Computed values

TASK run on near-interface N_O plus H in an a-Al2O3/a-InGaZnO4 stack, within non-crystalline InGaZnO4, 6.5 Å from interface no. 1 (remark: one site in one model; the passivant doesn't stay bonded at the defect; includes a wider rearrangement of the stack; an unsure charge correction; its depth differs with its charge; the same calculation in HSE06 missed its lab check) finished: transition level above valence band of amorphous InGaZnO4 (+6/+3) = 1.12 eV
DFT-r2SCAN run on O-deficient site (V_O) with added N close to the a-SiO2/a-InGaZnO4 interface, within non-crystalline SiO2, 0.3 Å from interface no. 1 (remark: one site in one model; a metastable level in HSE06; the defect moves or rebonds away from this site; a nearby site is lower; a lower state of another sort isn't counted; includes a wider rearrangement of the stack; an unsure charge correction; its depth differs with its charge; the same calculation in HSE06 missed its lab check) finished: transition level above valence band of amorphous InGaZnO4 (+4/+3) = 0.35 eV